DFT results

crystal  symmetry  system  functional  remark  result
gallium zinc oxide (amorphous, 1 Ga per 1 Zn)  -  Zn atom (with a share of the trapped electrons; neighbours O at 2.00, 2.08 and 2.24 Å; nearest metal Zn at 2.42 Å; 2.84 Å from the defect) at an O vacancy holding one H (charge -1; as H on metal; the missing O was bonded to 1 Ga and 2 Zn; nearest metals Ga at 1.7 Å, Zn at 2.0 Å, Zn at 2.3 Å, Zn at 2.8 Å and Ga at 3.6 Å)  HSE06 on r2SCAN geometries  such values missed their lab check; a learned potential made the glass; it may ionize in a larger cell; metals trap two of the electrons  ⁶⁷Zn quadrupolar coupling constant C_Q -15.0 MHz; quadrupolar asymmetry parameter ηQ 0.32
HCl-adsorbed GaAs(110) (surface density 4.4 HCl nm⁻², no preadsorbed species)  -  removal of one surface atom as AsCl3(g), 1.35 nm² cell  rev-vdW-DF2//r2SCAN+rVV10  not checked against measurements; an upper bound  minimum removal energy over the sites sampled, any ligands coming from the surface 4.82 eV
S(O)2(OH)(OOH) + GeH(OH)(SiH3)2 → H2SO4 + GeH(OH)(SiH3)(OSiH3) (in water)  -  undissociated molecules at 1 mol/L in pure water, no explicit solvent  ωB97M-V/C-PCM//B3LYP-D4  checked against only a few measurements  change in Gibbs energy on reaction at 25 °C -467.7 kJ/mol
monoclinic ZrO2  P21/c  Y on Zr's site next to interstitial H, charge -1, spin 1/2, about C1 symmetry  hybrid DFT (HSE06)  this charge is never the stable one  integrated spin density summed over all H sites 0.01 electrons; integrated spin density summed over all O sites 0.30 electrons; integrated spin density summed over all Y sites 0.00 electrons; integrated spin density summed over all Zr sites 0.69 electrons
diffusion of the pair of substitutional Cl and a vacancy on Al sites along the coincidence interface of Al3Sc(111) with N-terminated WC-type TaN(0001)  -  matched at 1:4 surface cells, rotated by 0°, TaN strained by -1.6% and -1.6%  RPBE  the same calculation in r2SCAN missed its lab check; an idealized interface  E_segr vs the same defect in bulk Al3Sc (<0 = bound) -1.07 eV
zinc-blende ZnS  F-43m  platinum interstitial migration, path: the lowest for long-range travel, charge 0  hybrid DFT (HSE06)  not checked against measurements  migration barrier Em 1.09 eV; migration volume (positive if pressure raises the barrier) -4.0 Å3; dE_m/dε for in-plane biaxial strain, (001) plane (ε > 0 in tension, min. over orientations) 1 meV/%; strain derivative of the migration barrier for biaxial strain in the (001) plane (tensile positive), maximum over orientations 23 meV/%; lowest (signed) strain coefficient of the migration energy among orientations, under uniaxial tension along [110] -44 meV/%; max. dE_m/dε over orientations (uniaxial stress ∥ [110], tensile ε > 0) 45 meV/%
GaN (gallium(III) nitride)  -  defect pair of gallium-site zinc and a nitrogen vacancy defect, net spin 1 μB at charge +1 and 0 μB at charge 0  DFT (r2SCAN)  one charge is never the lowest (negative U); from an extrapolated curve; such values missed their lab check  relaxation energy in charge state +1, from the equilibrium geometry of charge state 0 0.72 eV; mean number of phonons emitted (Huang–Rhys factor) on relaxing in charge state +1 from the charge 0 geometry 30
hydroxylated monoclinic HfO2(-111) slab carrying 2.3 bridging and 2.3 terminal OH groups per square nanometer  -  band of the Hf-O stretch of OH bonded to Hf (mixed with the torsion of OH bonded to Hf; 3 modes per cell) at the reacting site before the step O-H* + HfI4 → O-HfI3* + HI, 1.3 nm² cell  rev-vdW-DF2  not checked against measurements; less sure, as it couples to atoms that were held  absolute IR intensity A per cell (E-field perpendicular to the surface) 110 km/mol
reaction Si3H8* + Cl* → SiH3SiH2SiH2* + HCl* on Si-terminated TaSi2(10-12) precovered with 7.9 Cl per nm²  -  1.53 nm² cell  harmonic transition-state theory on r2SCAN+rVV10//rev-vdW-DF2  the same calculation in rev-vdW-DF2 missed its lab check on clean surfaces' barriers; the surface itself rearranges; the layer rearranges into a lower form than its reference; an adsorbed state may be short-lived; it may split as it lands; the layer has a lower arrangement that the search missed; the barrier may be too high, as the path starts above the reactants' lowest state; the layer rearranges into a higher form than its reference, and a lower one may exist; may include a further rebuilding of the surface; may be too fast, as any rise to the separated fragments isn't counted  log10 of the site-normalized forward rate constant in s⁻¹ at unit coverages, 200 °C -13.3; log10 of the site-normalized forward rate constant in s⁻¹ at unit coverages, 300 °C -8.9; log10 of the site-normalized forward rate constant in s⁻¹ at unit coverages, 400 °C -5.9
the reaction CHCCHCH(O)CC* → CHCCHCHO* + C2* on Rh(100)  -  -  r2SCAN+rVV10//rev-vdW-DF2  the same calculation in rev-vdW-DF2 missed its lab check; the saddle has no imaginary mode on a rigid slab  forward barrier Ea,fwd, referenced to the adsorbed reactant 1.02 eV
SiO2(101) (α-cristobalite, 4.9 single silanols/nm²)  -  band of the bend of CH bonded to two C and Hf (mixed with the bend of OH bonded to Si; skeletal bend at CH bonded to two C and Hf; the 5th highest in wavenumber of 5 such; 9 modes per cell) at the reacting site after the step O-Hf(C5H5)2Cl* + H2O → O-Hf(C5H5)2(OH)* + HCl (earlier: HfCp2Cl2 binds at O-H and loses Cl as HCl), 1.6 nm² cell  r2SCAN+rVV10  not checked against measurements; the product may have lower forms  absolute IR intensity A per cell (E-field perpendicular to the surface) 77 km/mol
rock-salt MgO with 8 Zn for Mg in 16 formula units  -  one quasi-random cell, stress-free, space group P1, pseudocubic axes a ≤ b ≤ c, single domain at 0 K and fixed strain  DFT (PBEsol)  the same calculation in r2SCAN+rVV10 missed its lab check; r2SCAN+rVV10 misses the rise in permittivity seen in real (Be,Mg)O films  Tr(ε_static)/3 16.3; static dielectric constant ε0 in the a direction 16.1; static dielectric tensor component εbb 16.4; static εr along c 16.4